Computed values

- ZrNb4N5 (space group R-3m, #166), at 6 GPa: SCAN density of electronic states g(E) within roughly 0.2 eV on either side of the Fermi level 0.403 states/eV per atom
- MgZn5O6 (space group P3m1): PBE theoretical minimum vertical band gap 0.991 eV
- GaS, two-dimensional structure: HSE06@PBE theoretical minimum vertical band gap 3.864 eV
- GeBiSb3Te7 (space group P3m1, #156): HSE06@PBE (remark: doubtful: the step to a band edge, which was taken from another method's bands, may not hold here) theoretical minimum vertical band gap 0.337 eV